Crystal, Space group, System, Functional, Remark, Result, observed
tin lead oxide (SnPbO₂), No. 129, "ultrathin sheet, thickness 1 layer", HSE06@PBE, -, calculated smallest valence-to-conduction band gap at the same k-point 3.531 eV, -
IrCu₄Al₅ intermetallic, No. 83, "neutral Cu monovacancy, calculated in a cell of 30 atoms", DFT-PBEsol, -, average outward movement of the atoms coordinating the defect site -0.083 Å; maximum host-atom displacement Δr_max 0.106 Å, -
zirconium nickel phosphide (Zr₂NiP), No. 11, "(0 1 0) face, 7.3 Å thick", DFT (LDA), doubtful: it includes the strain energy of another functional's geometry, surface formation energy 2.36 J/m2, -
SnHf₂GeO₈, No. 71, -, DFT-PBEsol, -, ΔHf -2.67 eV/atom, -
rocksalt cesium hydride, No. 225, -, DFT-r2SCAN, -, calculated bandgap 2.67 eV, band gap = 4.4 eV (at zero pressure)
tantalum vanadium carbide (TaVC₂), No. 166, "W substitutional on Ta, 1 in every 7 substituted", optB86b-vdW, doubtful: it includes the strain energy of another functional's geometry, substitution energy E_sub 1.54 eV, -
stannite CZTSe, -, "Br substitutional on Se, 1 in every 16 substituted", DFT-PBEsol, -, substitution energy E_sub 0.25 eV, -
ordered Hf₀.₅Ti₀.₅O₂, No. 119, "F substitutional on O (next to 1 Hf and 2 Ti), 1 in every 20 substituted", DFT (LDA), doubtful, net spin magnetic moment per cell 0.073 Bohr magnetons; largest local magnetic moment (spin contribution) 0.019 Bohr magnetons, -
lead cadmium telluride (PbCdTe₂), No. 160, "ultrathin sheet, thickness 1 layer", DFT (LDA), doubtful, CBM depth below vacuum 4.44 eV, -
Sc3AlN4, P4/mmm, "neutral N vacancy (next to 6 Sc), 32-atom cell", DFT-PBEsol, -, average outward movement of the atoms coordinating the defect site 0.053 Å; maximum host-atom displacement Δr_max 0.059 Å, -
InGaAl2O6, R3, -, MACE-MPA-0 (machine-learned potential), -, ΔHf -2.47 eV/atom, -
yttrium scandium indium phosphide (Y₃Sc₂InP₆), No. 156, "neutral antisite P on the Y sublattice (site 3 of 3), calculated in a cell of 48 atoms", r2SCAN+D3(BJ)-ATM, -, density of states N(E) averaged over approximately EF ± 0.4 eV 0.164 states/eV per atom, -
Li2Ga2AlGe, P1, -, r2SCAN+rVV10, -, calculated bandgap 0.00 eV, -
ordered Si₀.₅Ge₀.₅, No. 156, -, DFT-PBE, -, lattice constant a 3.962 Å; lattice parameter c 12.98 Å, -
Fe2CoPd, P4/mmm, "(110) surface, 5.8 Å film", EAM (force field), -, surface formation energy 1.74 J/m2, -
SnHfSiGeO₈, No. 8, -, DFT-PBE, -, CBM effective mass 0.41 m_e, -
ordered Si₀.₅Sn₀.₅, No. 166, "Al substitutional on Sn, x_Al = 7.14%", DFT (LDA), -, density of states N(E) averaged over approximately EF ± 0.4 eV 0.232 states/eV per atom, -
ScNaRbCsF₆, No. 216, "Ba substitutional on Cs, 1 in every 4 substituted", DFT-PBEsol, -, lattice constant a 8.653 Å; mean dopant–neighbour distance over the 12 closest atoms 2.883 Å; lattice volume change on a per-atom basis -1.454 %, -
BaInBO3F2, P-62c, "Be substituting for B, 1 in 6", SevenNet-0 (machine-learned potential), -, substitution energy E_sub 2.43 eV, -
PbSi3Ge4, P-43m, -, DFT-PBE, -, ω_max(Γ) of the simulation cell 362.9 cm-1; energy relative to the composition-weighted average of SiGe and PbGe in their F4̄3m forms 68.24 meV atom⁻¹, -
AlBN₂, No. 6, "C substitutional on N (4-fold site), 1 in every 16 substituted", DFT-PBEsol, -, calculated highest occupied to lowest unoccupied eigenvalue gap 0.102 eV, -
GaInAl₂P₃As, No. 8, "Zn substitutional on Al (next to 2 As and 2 P), 1 in every 12 substituted", DFT-PBE, -, lattice constant a 13.32 Å; b 4.001 Å; lattice parameter c 6.942 Å; mean dopant–neighbour distance over the 4 closest atoms 2.404 Å; lattice volume change on a per-atom basis -0.123 %, -
titanium chromium nitride (Ti₂CrN₃), No. 71, "(0 0 1) face, 8.8 Å thick", DFT-r2SCAN, -, WF 3.25 eV, -
Al₄GaAs₄Sb, No. 8, "Te substitutional on As (site 4 of 4), 1 in every 12 substituted", DFT-PBE, -, substitution energy E_sub 1.00 eV, -